DFT results

r2SCAN predicts that MnFeB2 (manganese iron boride) [#31] has a d ln M/d ln V of 1.65 and a hydrostatic bulk modulus of 222 GPa. r²SCAN+rVV10 shifted to the HSE06 gap predicts that C18H14BrN [#1] has a refractive index along the b axis at 589 nm of 1.78, a refractive index at 589 nm at 39° to the c axis of 1.89 and a refractive index at 589 nm in a direction 22° from the a axis of 2.01.